Calculated properties

MgBr$_2$(0001)/monoclinic HfO$_2$(10$\bar{1}$) by r2SCAN+rVV10 with HSE06 band edges => VBO (film relative to the substrate) -0.963 eV, CBO (film relative to the substrate) -1.17 eV